At the r²SCAN level, an extra Cl atom in amorphous Ti37Al27C36 (mean over cells, at the most stable site) (remark: a most stable site has a host atom moved to another place, and a lower one may have been missed; a learned potential made the glass) shows a distance from Cl to the nearest host atom of 2.40 Å and a coordination number of Cl of 4.